Computed values

[GGA-PBEsol] alpha-cristobalite SiO2 (101) surface carrying 4.9 × 10¹⁴ single silanols/cm², band of the Hf-O stretch of OH bonded to Hf (mixed with the motion of the slab's own bonds; the highest in wavenumber of 3 such; one mode per cell) at the reacting site before the step Hf-O-H* + TiCl4 → Hf-O-TiCl3* + HCl (earlier: HfCl4 binds at O-H and loses Cl as HCl, then H2O replaces the grafted group's Cl with OH, releasing HCl (three times)), 1.6 nm² cell (remark: such values missed their lab check in r2SCAN+rVV10; less sure, as it couples to atoms that were held): ω_harm = 700 cm⁻¹